Computed values

Li4Mn2P3 (space group C2) by DFT-r2SCAN -> heat of formation -0.7 eV atom⁻¹